Simulation summary

[r2SCAN+D3(BJ)] AgInCl₄ [I4̄], at 3 GPa: calculated lowest direct band-gap energy E_dir = 2.734 eV
[HSE06 hybrid DFT] BaVPO₆ [P312]: calculated lowest direct band-gap energy E_dir = 2.937 eV
[HSE06 hybrid DFT] Mg₄TaNbN₆ [Cm], +0.8% biaxial strain in the (100) plane: calculated lowest direct band-gap energy E_dir = 4.017 eV
[HSE06 hybrid DFT] Sn₂SSeTe₂ [C2]: calculated lowest direct band-gap energy E_dir = 1.143 eV
[HISS+SOC] Sn5Se3Te2 [C2/m], on the lattice of Pb5Se3Te2: calculated lowest direct band-gap energy E_dir = 0.252 eV
[HSE06 hybrid DFT] beta-Mg₂P₂O₇: calculated lowest direct band-gap energy E_dir = 7.815 eV
[HSE06 hybrid DFT] ordered MgS₀.₂Se₀.₈ [Immm]: calculated lowest direct band-gap energy E_dir = 2.701 eV
[HSEsol] Cu₂Ga₂SSe₃ [C2]: calculated lowest direct band-gap energy E_dir = 1.590 eV, direction-averaged hole mass m_h (harmonic mean) = 0.316 mₑ; vs measured: CuGaS0.5Se1.5 (alloy, I-42d): optical gap 1.67 eV (absorption)
[AM05] ordered ZnS₀.₅Se₀.₅ [P3m1], +1.5% uniaxial strain along [0001]: calculated lowest direct band-gap energy E_dir = 1.556 eV
[DD-r2SCANH] delafossite LaCuO₂ [R3̄m], +2.4% biaxial strain in the (0001) plane: calculated lowest direct band-gap energy E_dir = 4.689 eV
[HSE06 hybrid DFT] Ga₇Sb₅As₂ [R3m], at 4 GPa: calculated lowest direct band-gap energy E_dir = 0.338 eV
[HSE06 hybrid DFT] cristobalite-type BPO₄ [I4̄]: calculated lowest direct band-gap energy E_dir = 9.698 eV